Computed values

When perovskite BaTiO3 ((111) film clamped to the lattice of SrRuO3, space group R3m, pseudocubic axes a ≤ b ≤ c, single domain at 0 K and fixed strain) is calculated with GGA-PBEsol (remark: the same calculation in r2SCAN+rVV10 missed its lab check; functionals disagree over twofold along one direction; the cell is polar, so this may be a frozen ferroelectric's response), the average total (electronic + ionic) dielectric constant is 76.7, the static out-of-plane permittivity is 59.5, the ε$_{a}$(0) is 76.1, the b-axis static dielectric constant is 76.1 and the zero-frequency relative permittivity for E ∥ c is 77.9.
When polar o-ZrO$_{2}$ co-doped on the cation sublattice with Ge (3.12%) and Ti (3.12%) (zero external stress, random alloy modelled by one Zr$_{30}$GeTiO$_{64}$ SQS) is calculated with r²SCAN+rVV10, the direction-averaged clamped-strain static permittivity is 27.5, the clamped static relative permittivity along a (long axis) is 21.7, the static dielectric constant along b at fixed strain is 29.9 and the ε$_{c}$ at fixed strain (static, polar axis) is 30.8.